Computed values

monoclinic zirconia in P21/c, Co replacing Zr (Co_Zr), net spin 4 μB at charge +1 and 5 μB at charge 0 by DD-r2SCAN (remark: the same atoms are lower as another defect; the spin is unsure) -> mass-weighted displacement ΔQ between the charge states (+1/0) 1.95 amu^½ Å, largest displacement of an atom between the charge states (+1/0) 0.18 Å
reaction AlH(iPr-amd)* → AlH* + iPr-amd* on Co(0001), iPr-amd: N,N'-diisopropylacetamidinate by harmonic transition-state theory on optB88-vdW//rev-vdW-DF2 (remark: the same calculation in rev-vdW-DF2 missed its lab check on barriers) -> log10 of the forward rate constant in s⁻¹ (200 °C) 7.7, log10 of the forward rate constant in s⁻¹ (300 °C) 8.6, log10 of the forward rate constant in s⁻¹ (400 °C) 9.3, log10 of the backward rate constant in s⁻¹ (300 °C, per site at unit coverages) 6.7
reaction Rh(Me-amd)* → Rh* + Me-amd* on Al/Rh-terminated RhAl(110), Me-amd: N,N'-dimethylacetamidinate by RPBE//rev-vdW-DF2 (remark: this method puts whole depositions too far uphill) -> reaction energy (each species adsorbed separately) -0.28 eV
wurtzite AlN in P63mc, In on Al's site, with the pure elements as reservoirs by rev-vdW-DF2 with HSE06 band edges (remark: not checked against measurements) -> formation energy with Fermi level in mid gap 3.85 eV, most stable charge with Fermi level in mid gap 0.00 e
an isolated pair of neutral Co and Br atoms, lowest electronic state found, classical scattering by the repulsive part of the potential, by centre-of-mass energy by scalar-relativistic MP2 (remark: not checked against measurements) -> momentum-transfer cross section (at 100 eV) 3.64 Å², momentum-transfer cross section (at 300 eV) 2.32 Å², momentum-transfer cross section (at 1000 eV) 1.28 Å²
SiCl2 adsorbed on Si-terminated TaSi2(10-12) by RPBE//rev-vdW-DF2 (remark: the same calculation in rev-vdW-DF2 missed its lab check on binding energies) -> harmonic free energy of adsorption at 10 Pa (200 °C) -0.07 eV, harmonic free energy of adsorption at 10 Pa (300 °C) 0.18 eV, harmonic free energy of adsorption at 10 Pa (400 °C) 0.43 eV
wurtzite gallium nitride in P63mc, antisite N on the Ga sublattice (N_Ga), charge 0, C3v symmetry, local vibrational mode: the 2nd highest of 4 found about its light atoms, degenerate, in a phonon gap by r²SCAN (remark: its lab check passed, but had no case like this; the structure may be metastable in r2SCAN; further local modes may be missing; may depend on the cell's size and k-points) -> isotope shift of the harmonic wavenumber (¹⁵N in place of ¹⁴N at the defect's N) -5.8 cm-1
a-InGaZnO4, O atom (bonded to 2 Ga and 1 Zn at 1.84 to 1.93 Å), defect-free, quenched sample 2 by HSE06 on r2SCAN geometries (remark: such values missed their lab check; a learned potential made the glass) -> quadrupole coupling C_Q of ¹⁷O 4.26 MHz
L12 scandium trialuminide, Mn replacing Sc (Mn_Sc) by r²SCAN (remark: not checked against measurements) -> relaxation volume -6.4 Å³, local moment on the solute 3.5 μB, change in the total moment from the defect 3.6 μB, slope of the formation energy with tensile biaxial strain in the (001) plane 60 meV/%, slope of the formation energy with tensile strain under uniaxial stress along [100] 25 meV/%
beta-silicon nitride, Cd replacing Si (Cd_Si), net spin 1 μB at charge +1 and 2 μB at charge 0 by HISS (remark: the spin is unsure; a lower electronic state was found; one vibration describes it poorly; the carrier changes its orbital on the way; from an extrapolated curve; such barriers missed their lab check, and real ones can be far lower) -> classical capture barrier from the configuration-coordinate curves (hole capture at charge 0) 0.61 eV
gaseous 1,2,4,5-C6H2F4, name: 1,2,4,5-tetrafluorobenzene by ωB97X-D3(BJ) -> Hirshfeld charge on each F atom -0.06 e, Hirshfeld charge on each C atom that bears no H 0.05 e, Hirshfeld charge on each CH group 0.02 e
pristine W(110), reaction [C4H10O3P]H* + MoO2Cl2 → [C4H10O3P]MoOCl2(OH)* at a full inhibitor layer of butylphosphonic acid (bound by BuPO3H2 → PC4H10O3* + ½ H2; 5.4 per nm²), 1.48 nm² cell, gas at 10 Pa by transition-state theory on rev-vdW-DF2//r2SCAN+rVV10 (remark: not checked against measurements; with estimated vibrations) -> log10 of the reverse rate constant in s⁻¹ (400 °C) 11.2